Computed values

* cubic scandium digermanate (Fd-3m): DFT-r2SCAN computed band gap 4.26 eV
* trigonal K<sub>7</sub>AgV<sub>8</sub>Te<sub>8</sub>O<sub>48</sub> (P-3): DFT-HSE06 computed band gap 2.35 eV
* triclinic KTeOF<sub>5</sub> (P1): DFT-HSE06 computed least direct gap 4.86 eV, computed band gap with spin-orbit coupling 4.84 eV
* CuHf3V8O24 (P-1): DFT-HSE06 volume 13.0 Å³/atom
* orthorhombic MgZnPtO<sub>4</sub> (101) surface (Imma): DFT-r2SCAN (remark: may be polar) surface energy 1.76 J/m2
* orthorhombic RhGe<sub>2</sub> (Cmcm): DFT-r2SCAN density 8.36 g/cm³, energy above competing phases 316 meV/atom, cohesive energy 4.46 eV/atom, states at Fermi level 0.40 per eV per atom
* monoclinic Bi<sub>2</sub>Cr<sub>3</sub>O<sub>12</sub> (C2/c): r2SCAN+rVV10 computed least direct gap 1.94 eV
* tetragonal Pt<sub>5</sub>Ge<sub>4</sub> (I4/m): DFT-PBEsol shear modulus 18 GPa, Young's modulus 52 GPa